According to r²SCAN, Pd2Pt4Bi [C2/m] has an abs. cross section per particle volume (small sphere in water, 400–700 nm) of 15 μm²/μm³ and an abs. cross section per particle volume (small sphere in water, 700–1350 nm) of 3.3 μm²/μm³.
At the r²SCAN level, Ca2 Ni3 P4 Ru1 [P4̄m2] shows a total magnetic moment per atom of 0.00 μ_B/atom.
At the r²SCAN level, Ba3ZnIrO6 [C2/c] shows a magnetic polarization J of 0.068 T.
According to r²SCAN, Nb6 Pd1 Ta5 [Immm] has a DOS at EF with SOC of 0.97 per eV per atom.
According to r2SCAN+rVV10 shifted to the HSE06 gap, CuAlTe₂ (copper aluminium ditelluride) [Pm] has a calculated absorption onset energy minus bandgap of 0.76 eV, an E_onset (direct absorption, α = 10/μm) of 3.24 eV, a direct absorption coefficient at 589 nm of 0.61 per μm and an ideal solar cell efficiency for a 0.5 μm thick absorber with direct absorption only of 14.8 %.
At the HSE06 level, Ga1 P3 Sr3 [Cmce] shows a calculated Eg of 1.38 eV.
At the r²SCAN level, the 193Ir Mössbauer resonance in Ga1 Ir4 Sn3 Sr2 [P4̄m2] shows a mean IS (vs. metallic Ir) of -0.10 mm/s.
According to r2SCAN+rVV10, Fr1 Hg1 Se3 Tm1 [Cmcm] has a hole effective mass along [100] of 0.28 mₑ, a c-axis hole mass mh,c of 1.2 mₑ and a hole effective mass along the b axis of 7.1 mₑ.